DFT results

DFT-PBEsol run on supported Rh5 cluster on the bare (10-10) facet of ZnO in the wurtzite (B4) structure, lowest form found, unreacted with the surface (remark: the same calculation in r2SCAN+rVV10 missed its lab check; the intact adatom is only metastable; the flat form isn't level) finished: binding energy per atom against isolated adatoms (positive if bound) = 1.76 eV, energy to detach one atom as an isolated adatom = 2.59 eV